formula  symmetry  functional  R(450 nm) [%]  R(550 nm) [%]  R(633 nm) [%]  R(650 nm) [%]
Mg2Au  Pnma  r2SCAN  74  79  80  81
La6Mg23  Fm-3m  r2SCAN  63  68  71  71